DFT results

Formula, Space group, Functional, V/N [A^3/atom]
Sr2GaO3H, "I4mm, no. 107", DFT-PBEsol, 13.4
Cs2AuGaH6, "Cm, no. 8", DFT (r2SCAN), 20.4